Simulation summary

compound & space group & system & method & result \\
\hline
CsK & Pm-3m & - & WC & density of electronic states g(E) within roughly 0.2 eV on either side of the Fermi level 0.993 states/eV per atom; avg. Fermi velocity v_F 4.355 10⁵ m/s \\
VW3 & Cmmm & ε_biax = +0.8% in the (010) plane & AM05 & density of electronic states g(E) within roughly 0.2 eV on either side of the Fermi level 0.486 states/eV per atom; avg. Fermi velocity v_F 5.977 10⁵ m/s; energy relative to the unstrained structure 2.723 meV per atom; avg. in-plane stress (+ = tension) 3.561 GPa \\
ZrTi2CrC4 & C2/m & ε_biax = -0.5% in the (001) plane & DFT-PBEsol & density of electronic states g(E) within roughly 0.2 eV on either side of the Fermi level 0.449 states/eV per atom; spin polarisation in the vicinity of the Fermi level 40.29 %; largest local spin magnetic moment μ_spin 1.179 μB; energy relative to the unstrained structure 0.945 meV per atom; avg. in-plane stress (+ = tension) -2.654 GPa \\
CuScGaO4 & R3m & - & DFT-PBEsol & density of electronic states g(E) within roughly 0.2 eV on either side of the Fermi level 0.448 states/eV per atom; spin polarisation in the vicinity of the Fermi level -66.74 %; largest local spin magnetic moment μ_spin 0.513 μB \\
NbW & R-3m & - & WC & density of electronic states g(E) within roughly 0.2 eV on either side of the Fermi level 0.892 states/eV per atom \\
Ir2GaAs & P-6m2 & - & DFT-PBE & density of electronic states g(E) within roughly 0.2 eV on either side of the Fermi level 0.382 states/eV per atom; avg. Fermi velocity v_F 7.458 10⁵ m/s \\
MoAg & R-3m & - & DFT-PBE & density of electronic states g(E) within roughly 0.2 eV on either side of the Fermi level 0.742 states/eV per atom; avg. Fermi velocity v_F 6.042 10⁵ m/s \\
CsCl-type PdMg & Pm-3m & - & DFT (LDA) & density of electronic states g(E) within roughly 0.2 eV on either side of the Fermi level 0.410 states/eV per atom \\
Ni2AlSb & P4mm & ε_biax = -3% in the (100) plane & DFT-PBEsol & density of electronic states g(E) within roughly 0.2 eV on either side of the Fermi level 0.411 states/eV per atom; avg. Fermi velocity v_F 4.667 10⁵ m/s \\
AuAgSc2 & Fm-3m & - & DFT-PBE & density of electronic states g(E) within roughly 0.2 eV on either side of the Fermi level 0.787 states/eV per atom; avg. Fermi velocity v_F 4.114 10⁵ m/s \\
HfMoS2Te2 & P3m1 & +1.6% biaxial (0001) strain at constant perpendicular cell length & DFT (LDA) & density of electronic states g(E) within roughly 0.2 eV on either side of the Fermi level 0.386 states/eV per atom \\
PtNiGeSi & Pm & ε_biax = +3% in the (100) plane & r2SCAN+rVV10 & density of electronic states g(E) within roughly 0.2 eV on either side of the Fermi level 0.289 states/eV per atom \\